Calculated properties

Crystal  Space group  Theory  Mean atomic volume [Å³ per atom]
orthorhombic potassium tetrabromomercurate  Pbam  r²SCAN+rVV10  33
rhombohedral LuBrF  R-3m  r²SCAN+rVV10  21